First-principles data

Crystal & Space group & System & Functional & Remark & Magnetization M [μB/atom] \\
\hline
ordered Hf$_{0.75}$Zr$_{0.25}$Fe (110) surface & P4/mmm & 4.4 Å thick film & r2SCAN & - & 0.6 \\
L12 UAl$_{3}$ (111) surface & - & 12.2 Å thick film & LDA & not the ground state; doubtful & 0.5 \\
LuMn2Ge2 & I4/mmm & (100) surface, 3.8 Å film & HSE06 & - & 1.5 \\
Ni-Cu compound Ni$_{4}$Cu & I4/m & (110)-oriented surface, 11.7 Å thick film & HSE06 & doubtful: the cells may be in different spin or electronic states, so their differences needn't come from the stated change & 0.7 \\
Sc3RhCo2 & P4/mmm & (110) surface, 8.8 Å film & r2SCAN & - & 0.2 \\
Mn-Pt-Cu-Al compound MnPtCuAl & - & (110)-oriented film, around 11 angstroms thick, outermost aluminum swapped out for gallium & r2SCAN & - & 1.1 \\
VNbO$_{4}$ (vanadium niobium oxide) & Cmm2 & (010)-oriented surface, 10.0 Å thick film & PBEsol & - & 0.3 \\
CaCo$_{2}$Sb$_{2}$ (calcium cobalt antimonide) & I4/mmm & (100)-oriented surface, 8.5 Å thick film & HSE06 & - & 0.6 \\
Ta-Fe-Pt compound TaFePt$_{2}$ & I4/mmm & - & PBEsol & - & 0.6 \\
Ir-Co compound Ir$_{2}$Co & C2/m & (100)-oriented surface, 4.7 Å thick film & SOGGA & - & 0.5 \\
Mn-Pd compound MnPd$_{4}$ & I4/m & (001)-oriented surface, 7.8 Å thick film & HLE17 & not the ground state & 1.0 \\
CoPd2Pt & R3m & - & SOGGA11 & - & 0.7 \\
ZrFe4Ge2 & P42/mnm & - & rVV10 & - & 0.5 \\
KLiMnCl$_{6}$ (potassium lithium manganese chloride) & P312 & (11-20)-oriented surface, 9.3 Å thick film & PBEsol & - & 0.3 \\
Cr$_{2}$AsPS$_{8}$ & Cm & - & rVV10 & - & 0.5 \\
Mn$_{2}$Fe$_{4}$GeGa & Amm2 & - & HSE06 & - & 2.4 \\
Ir-Co-Ga compound IrCo$_{2}$Ga & F-43m & (110)-oriented surface, 6.2 Å thick film & r2SCAN+rVV10 & - & 1.1 \\
Fe$_{5}$B$_{2}$ (iron boride) & Cmmm & (100)-oriented surface, 5.8 Å thick film & PBEsol & - & 1.5 \\
Rh-Ni compound Rh$_{2}$Ni & P-3m1 & (10-10)-oriented surface, 4.6 Å thick film & PBEsol & - & 0.2 \\
Ag2Cu3F8 & C2/m & (110) surface, 10.2 Å film & r2SCAN & - & 0.2 \\
Pu-Pt-In compound Pu$_{2}$Pt$_{2}$In & P4/mbm & (100)-oriented surface, 7.6 Å thick film & PBEsol & not the ground state & 2.2 \\
Co-Pt-Cu compound Co$_{4}$Pt$_{5}$Cu & P4/mmm & (110)-oriented surface, 7.6 Å thick film & PBEsol & - & 1.0 \\
Ru-Fe-Ir compound Ru$_{4}$FeIr$_{4}$ & I4/mmm & (100)-oriented surface, 8.0 Å thick film & HSE06 & - & 0.6 \\
VTaO$_{4}$ (vanadium tantalum oxide) & P2$_{1}$/c & - & LDA & - & 0.3 \\